First-principles data

Crystal & Symmetry & Theory & Incompressibility [GPa] \\
\hline
Pb2Si5C & Cmm2 & PET-OMat-S (machine-learned potential) & 66 \\
ordered Zr2Ge0.5Si0.5 & I422 & PET-MAD-S 1.6 (machine-learned potential) & 111 \\
BaSrMgMoO6 & F-43m & PBEsol & 137 \\
Zn2Ni3Si & R-3m & PBEsol & 173 \\
Ag2Cu2Sn & I4mm & MACE-MPA-0 (machine-learned potential) & 80 \\
Sr3AlO & Pm-3m & SevenNet-0 (machine-learned potential) & 39 \\
TaNi2Ag & P4/mmm & MACE-MPA-0 (machine-learned potential) & 124 \\
CaNiPt2Al2 & Cmmm & GAM & 118 \\
SnPbGe2Si2 & P-1 & PBEsol & 57 \\
Ca2MgSe3 & Immm & PBEsol & 55 \\
Ti2Ru3Bi2 & R3m & PET-MAD-S 1.6 (machine-learned potential) & 168 \\
ordered Hg0.2Cd0.8Se & I-4 & PET-OMAD-S (machine-learned potential) & 51 \\
ZrNb2 & Cmcm & PET-MAD-S 1.6 (machine-learned potential) & 105 \\
TiZr5C3 & R3 & SevenNet-0 (machine-learned potential) & 119 \\
AlInGa4PAs5 & Pmm2 & PET-MAD-S 1.6 (machine-learned potential) & 65 \\
Zr3TaV4Ge4 & I4mm & HSE06 & 175 \\
ZrRuCoP2 & I-4m2 & PET-OMat-S (machine-learned potential) & 194 \\
LaNi2Ga & P63/mmc & PET-OMat-S (machine-learned potential) & 81 \\
FeCo2InGa3 & C2/m & SevenNet-l3i5 (machine-learned potential) & 120 \\
La2Au3Zn & Pmm2 & MACE-MPA-0 (machine-learned potential) & 69 \\
ScAu5 & P4/mmm & PET-OMAD-S (machine-learned potential) & 142 \\
MgPdInSn & P3m1 & PBEsol & 64 \\
Sc2InAlN4 & Cmmm & LDA & 224 \\
Sc2NiGa & P4/mmm & MACE-MPA-0 (machine-learned potential) & 84 \\